First-principles data

low-density a-InGaZnO₄ (ρ = 4.75 g/cm³), O atom (of a hydroxyl; neighbours Ga at 1.88 Å (which has 4 O), In at 2.14 Å (5 O); H at 1.002 Å; 1.0 Å from the defect) at interstitial H (charge -1; as a hydroxyl; nearest metals Ga at 2.4 Å, Zn at 2.7 Å, In at 2.7 Å, In at 2.9 Å and Ga at 2.9 Å) by r2SCAN (remark: not checked against measurements; a learned potential made the glass; it may ionize in a larger cell; metals trap two of the electrons, and in HSE06 such forms are almost never as stable as charge +1; without the cell's charged background, about 0.2 eV higher per unit of positive charge; with the core hole its sign may differ) -> initial-state oxygen 1s core-electron binding energy minus its mean value in the film without defects 0.07 eV, initial-state contribution to the O 1s binding energy shift, referenced to the same atom with no defect present 0.37 eV
amorphous InGaZnO_x (In/Ga/Zn molar ratio 1/3/6), O atom (bonded to 4 Zn; 3.01 Å from the defect) at an O vacancy holding one H (charge -1; as H on metal; the missing O was bonded to 1 In, 1 Ga and 2 Zn; nearest metals Ga at 1.9 Å, Zn at 2.0 Å, Zn at 2.3 Å, In at 2.9 Å and Zn at 3.5 Å) by r2SCAN (remark: not checked against measurements; a learned potential made the glass; it may ionize in a larger cell; metals trap two of the electrons, and in HSE06 such forms are almost never as stable as charge +1; without the cell's charged background, about 0.2 eV higher per unit of positive charge; with the core hole its sign may differ) -> initial-state oxygen 1s core-electron binding energy minus its mean value in the film without defects 0.46 eV, initial-state contribution to the O 1s binding energy shift, referenced to the same atom with no defect present 0.29 eV
amorphous In-Ga-Zn oxide (In:Ga:Zn = 4:2:3), O atom (bonded to 2 In and 1 Zn; 3.82 Å from the defect) at an O vacancy (charge +2; the missing O was bonded to 1 In, 1 Ga and 2 Zn; nearest metals Zn at 2.1 Å, In at 2.5 Å, Ga at 2.6 Å, Zn at 2.7 Å and Zn at 3.5 Å) by r2SCAN (remark: not checked against measurements; a learned potential made the glass; includes a lasting rearrangement of the glass; without the cell's charged background, about 0.2 eV higher per unit of positive charge; with the core hole its sign may differ) -> initial-state oxygen 1s core-electron binding energy minus its mean value in the film without defects -0.46 eV, initial-state contribution to the O 1s binding energy shift, referenced to the same atom with no defect present -0.17 eV
amorphous InGaZnO_x (In/Ga/Zn molar ratio 5/1/3), O atom (bonded to 2 In and 2 Zn; 3.35 Å from the defect) at an O vacancy holding one H (charge +1; as H on metal; the missing O was bonded to 2 In and 1 Zn; nearest metals In at 2.1 Å, In at 2.1 Å, Zn at 2.2 Å, In at 3.2 Å and Zn at 3.2 Å) by r2SCAN (remark: not checked against measurements; a learned potential made the glass; without the cell's charged background, about 0.2 eV higher per unit of positive charge; with the core hole its sign may differ) -> initial-state oxygen 1s core-electron binding energy minus its mean value in the film without defects 0.26 eV, initial-state contribution to the O 1s binding energy shift, referenced to the same atom with no defect present 0.07 eV
amorphous In-Ga-Zn oxide (In:Ga:Zn = 2:2:1), O atom (of a hydroxyl; neighbours Zn at 2.00 Å (which has 4 O), Ga at 2.01 Å (6 O), In at 2.31 Å (6 O); H at 0.975 Å; 0.98 Å from the defect) at interstitial H (charge -1; as a hydroxyl; nearest metals Ga at 2.4 Å, In at 2.4 Å, Zn at 2.5 Å, Zn at 2.7 Å and In at 3.1 Å) by r2SCAN (remark: not checked against measurements; a learned potential made the glass; metals trap two of the electrons, and in HSE06 such forms are almost never as stable as charge +1; includes a lasting rearrangement of the glass; without the cell's charged background, about 0.2 eV higher per unit of positive charge; with the core hole its sign may differ) -> initial-state oxygen 1s core-electron binding energy minus its mean value in the film without defects 0.60 eV, initial-state contribution to the O 1s binding energy shift, referenced to the same atom with no defect present 0.87 eV
amorphous In-Ga-Zn oxide (In:Ga:Zn = 10:1:1), O atom (bonded to 4 In; 3.11 Å from the defect) at an O vacancy (charge 0; the missing O was bonded to 3 In; nearest metals In at 1.3 Å, In at 1.9 Å, In at 2.5 Å, In at 3.6 Å and In at 3.6 Å) by r2SCAN (remark: not checked against measurements; a learned potential made the glass; includes a lasting rearrangement of the glass; with the core hole its sign may differ) -> initial-state oxygen 1s core-electron binding energy minus its mean value in the film without defects 0.22 eV, initial-state contribution to the O 1s binding energy shift, referenced to the same atom with no defect present 0.02 eV
amorphous In-Ga-Zn oxide (In:Ga:Zn = 1:3:2), O atom (bonded to 1 Ga and 2 Zn; 2.52 Å from the defect) at interstitial H (charge -1; as H on metal; nearest metals Zn at 1.6 Å, Ga at 1.8 Å, Zn at 2.8 Å, Zn at 2.9 Å and Ga at 2.9 Å) by r2SCAN (remark: not checked against measurements; a learned potential made the glass; usually not the lowest form at this charge; without the cell's charged background, about 0.2 eV higher per unit of positive charge; with the core hole its sign may differ) -> initial-state oxygen 1s core-electron binding energy minus its mean value in the film without defects -0.78 eV, initial-state contribution to the O 1s binding energy shift, referenced to the same atom with no defect present -0.14 eV
amorphous InGaZnO_x (In/Ga/Zn molar ratio 4/1/1), O atom (bonded to 3 In; 2.25 Å from the defect) at interstitial H (charge -1; as H on metal; nearest metals Zn at 1.6 Å, In at 1.8 Å, In at 3.0 Å, Ga at 3.2 Å and In at 3.2 Å) by r2SCAN (remark: not checked against measurements; a learned potential made the glass; usually not the lowest form at this charge; without the cell's charged background, about 0.2 eV higher per unit of positive charge; with the core hole its sign may differ) -> initial-state oxygen 1s core-electron binding energy minus its mean value in the film without defects -0.95 eV, initial-state contribution to the O 1s binding energy shift, referenced to the same atom with no defect present -0.16 eV
amorphous In-Ga-Zn oxide (In:Ga:Zn = 1:2:1), O atom (bonded to 2 In and 1 Ga; 3.82 Å from the defect) at interstitial H (charge -1; as a hydroxyl; nearest metals In at 2.6 Å, Ga at 2.6 Å, In at 2.6 Å, Ga at 2.9 Å and Ga at 3.3 Å) by r2SCAN (remark: not checked against measurements; a learned potential made the glass; metals trap two of the electrons, and in HSE06 such forms are almost never as stable as charge +1; includes a lasting rearrangement of the glass; without the cell's charged background, about 0.2 eV higher per unit of positive charge; with the core hole its sign may differ) -> initial-state oxygen 1s core-electron binding energy minus its mean value in the film without defects 0.25 eV, initial-state contribution to the O 1s binding energy shift, referenced to the same atom with no defect present -0.15 eV
a-In-Zn-O (cation ratio In:Zn = 2:1), O atom (bonded to 1 In and 3 Zn; 2.05 Å from the defect) at interstitial H (charge +1; as a hydroxyl; nearest metals Zn at 2.4 Å, Zn at 2.5 Å, In at 2.6 Å, In at 2.7 Å and In at 2.9 Å) by r2SCAN (remark: not checked against measurements; a learned potential made the glass; without the cell's charged background, about 0.2 eV higher per unit of positive charge; with the core hole its sign may differ) -> initial-state oxygen 1s core-electron binding energy minus its mean value in the film without defects 0.18 eV, initial-state contribution to the O 1s binding energy shift, referenced to the same atom with no defect present 0.15 eV
amorphous InGaZnO_x (In/Ga/Zn molar ratio 2/1/2), O atom (bonded to 2 In and 1 Ga; 3.06 Å from the defect) at an O vacancy holding two H (charge +2; as one H on metal and a hydroxyl; the missing O was bonded to 3 In and 1 Ga; nearest metals Ga at 1.8 Å, In at 2.3 Å, In at 2.5 Å, In at 2.5 Å and Ga at 3.6 Å) by r2SCAN (remark: not checked against measurements; a learned potential made the glass; without the cell's charged background, about 0.2 eV higher per unit of positive charge; with the core hole its sign may differ) -> initial-state oxygen 1s core-electron binding energy minus its mean value in the film without defects -0.21 eV, initial-state contribution to the O 1s binding energy shift, referenced to the same atom with no defect present 0.30 eV
amorphous In-Ga-Zn oxide (In:Ga:Zn = 2:1:1), O atom (bonded to 1 In and 2 Ga; 3.80 Å from the defect) at an O vacancy holding one H (charge -1; as H on metal; the missing O was bonded to 1 In, 1 Ga and 1 Zn; nearest metals In at 2.2 Å, In at 2.6 Å, Ga at 3.3 Å, Zn at 3.6 Å and Ga at 3.8 Å) by r2SCAN (remark: not checked against measurements; a learned potential made the glass; it may ionize in a larger cell; metals trap two of the electrons, and in HSE06 such forms are almost never as stable as charge +1; includes a lasting rearrangement of the glass; without the cell's charged background, about 0.2 eV higher per unit of positive charge; with the core hole its sign may differ) -> initial-state oxygen 1s core-electron binding energy minus its mean value in the film without defects 0.45 eV, initial-state contribution to the O 1s binding energy shift, referenced to the same atom with no defect present -0.14 eV
amorphous In-Ga-Zn oxide (In:Ga:Zn = 1:1:2), O atom (bonded to 2 In and 2 Zn; 3.60 Å from the defect) at interstitial H (charge -1; as a hydroxyl; nearest metals Zn at 2.3 Å, Zn at 2.4 Å, In at 2.5 Å, Ga at 2.6 Å and Ga at 2.8 Å) by r2SCAN (remark: not checked against measurements; a learned potential made the glass; it may ionize in a larger cell; metals trap two of the electrons, and in HSE06 such forms are almost never as stable as charge +1; without the cell's charged background, about 0.2 eV higher per unit of positive charge; with the core hole its sign may differ) -> initial-state oxygen 1s core-electron binding energy minus its mean value in the film without defects -0.17 eV, initial-state contribution to the O 1s binding energy shift, referenced to the same atom with no defect present -0.19 eV
amorphous In-Ga-Zn oxide (In:Ga:Zn = 3:1:1), O atom (bonded to 2 In and 2 Zn; 3.58 Å from the defect) at an O vacancy (charge +2; the missing O was bonded to 1 In and 3 Zn; nearest metals Zn at 2.2 Å, Zn at 2.6 Å, In at 2.7 Å, Zn at 2.7 Å and Zn at 3.3 Å) by r2SCAN (remark: not checked against measurements; a learned potential made the glass; without the cell's charged background, about 0.2 eV higher per unit of positive charge; with the core hole its sign may differ) -> initial-state oxygen 1s core-electron binding energy minus its mean value in the film without defects 0.09 eV, initial-state contribution to the O 1s binding energy shift, referenced to the same atom with no defect present 0.06 eV
a-In-Ga-O (cation ratio In:Ga = 1:2), O atom (bonded to 2 Ga; 1.88 Å from the defect) at interstitial H (charge +1; as a hydroxyl; nearest metals Ga at 2.4 Å, In at 2.5 Å, Ga at 2.6 Å, In at 2.7 Å and Ga at 2.8 Å) by r2SCAN (remark: not checked against measurements; a learned potential made the glass; without the cell's charged background, about 0.2 eV higher per unit of positive charge; with the core hole its sign may differ) -> initial-state oxygen 1s core-electron binding energy minus its mean value in the film without defects -0.32 eV, initial-state contribution to the O 1s binding energy shift, referenced to the same atom with no defect present -0.02 eV
amorphous InGaZnO_x (In/Ga/Zn molar ratio 1/1/4), O atom (neighbours Zn at 1.91 Å (which has 3 O), Zn at 1.96 Å (4 O), Zn at 1.98 Å (4 O), Zn at 2.02 Å (4 O); 2.9 Å from the defect) at an O vacancy (charge +2; the missing O was bonded to 1 In, 1 Ga and 1 Zn; nearest metals In at 2.2 Å, Zn at 2.3 Å, Ga at 2.8 Å, Zn at 3.1 Å and Zn at 3.4 Å) by r2SCAN (remark: not checked against measurements; a learned potential made the glass; without the cell's charged background, about 0.2 eV higher per unit of positive charge; with the core hole its sign may differ) -> initial-state oxygen 1s core-electron binding energy minus its mean value in the film without defects 0.86 eV, initial-state contribution to the O 1s binding energy shift, referenced to the same atom with no defect present 0.43 eV
amorphous InGaZnO_x (In/Ga/Zn molar ratio 3/1/2), O atom (bonded to 2 Ga and 1 Zn; 2.79 Å from the defect) at interstitial H (charge +1; as a hydroxyl; nearest metals Zn at 2.2 Å, Ga at 2.5 Å, Ga at 2.8 Å, Zn at 2.8 Å and In at 3.0 Å) by r2SCAN (remark: not checked against measurements; a learned potential made the glass; without the cell's charged background, about 0.2 eV higher per unit of positive charge; with the core hole its sign may differ) -> initial-state oxygen 1s core-electron binding energy minus its mean value in the film without defects -0.11 eV, initial-state contribution to the O 1s binding energy shift, referenced to the same atom with no defect present -0.03 eV
amorphous Ga-Zn oxide (Ga:Zn = 2:1), O atom (bonded to 1 Ga and 3 Zn; 3.32 Å from the defect) at an O vacancy (charge 0; the missing O was bonded to 1 Ga and 2 Zn; nearest metals Zn at 1.3 Å, Ga at 1.8 Å, Zn at 2.8 Å, Ga at 3.0 Å and Zn at 3.1 Å) by r2SCAN (remark: not checked against measurements; a learned potential made the glass; includes a lasting rearrangement of the glass; with the core hole its sign may differ) -> initial-state oxygen 1s core-electron binding energy minus its mean value in the film without defects -0.91 eV, initial-state contribution to the O 1s binding energy shift, referenced to the same atom with no defect present -0.18 eV
amorphous Al2O3 on amorphous InGa3Zn2O8, model's only O atom bonded to one Al, one Ga, one In and one Zn in the amorphous InGa3Zn2O8 in a stack by PBEsol on HSE06 geometries (remark: atoms' shifts narrowly missed their lab check; one small model of the interface) -> O 1s ΔBE (initial state) vs. the a-InGa₃Zn₂O₈ interior average -0.47 eV
amorphous In-Zn oxide (In:Zn = 1:1), O atom (bonded to 2 In and 2 Zn; 3.18 Å from the defect) at an O vacancy (charge +2; the missing O was bonded to 1 In and 3 Zn; nearest metals Zn at 1.9 Å, In at 2.1 Å, Zn at 2.2 Å, Zn at 3.1 Å and Zn at 3.2 Å) by r2SCAN (remark: not checked against measurements; a learned potential made the glass; without the cell's charged background, about 0.2 eV higher per unit of positive charge; with the core hole its sign may differ) -> initial-state oxygen 1s core-electron binding energy minus its mean value in the film without defects 0.26 eV, initial-state contribution to the O 1s binding energy shift, referenced to the same atom with no defect present 0.03 eV
a-Ga-Zn-O (cation ratio Ga:Zn = 1:5), O atom (bonded to 3 Zn; to 4 Zn without the defect; 3.31 Å from the defect) at interstitial H (charge -1; as a hydroxyl; nearest metals Zn at 2.4 Å, Zn at 2.4 Å, Zn at 2.6 Å, Zn at 2.6 Å and Zn at 2.7 Å) by r2SCAN (remark: not checked against measurements; a learned potential made the glass; metals trap two of the electrons, and in HSE06 such forms are almost never as stable as charge +1; includes a lasting rearrangement of the glass; without the cell's charged background, about 0.2 eV higher per unit of positive charge; with the core hole its sign may differ) -> initial-state oxygen 1s core-electron binding energy minus its mean value in the film without defects -0.69 eV, initial-state contribution to the O 1s binding energy shift, referenced to the same atom with no defect present -1.09 eV
a-In-Ga-O (cation ratio In:Ga = 3:1), O atom (bonded to 2 In and 2 Ga; 3.79 Å from the defect) at interstitial H (charge -1; as a hydroxyl; nearest metals Ga at 2.5 Å, Ga at 2.5 Å, In at 2.5 Å, In at 2.6 Å and In at 2.7 Å) by r2SCAN (remark: not checked against measurements; a learned potential made the glass; metals trap two of the electrons, and in HSE06 such forms are almost never as stable as charge +1; without the cell's charged background, about 0.2 eV higher per unit of positive charge; with the core hole its sign may differ) -> initial-state oxygen 1s core-electron binding energy minus its mean value in the film without defects 0.83 eV, initial-state contribution to the O 1s binding energy shift, referenced to the same atom with no defect present 0.11 eV